First-principles data

BaPb3Ti4O12 (I4mm) was studied in PBE+U (remark: doubtful: it includes the strain energy of another functional's geometry), where its enthalpy of mixing ΔH_mix from the P4mm end members PbTiO3 and BaTiO3 equals 2.414 meV per atom.
Within PBE, BaPbTi2O6 (P4mm) is found to have an enthalpy of mixing ΔH_mix from the P4mm end members PbTiO3 and BaTiO3 of 2.161 meV per atom.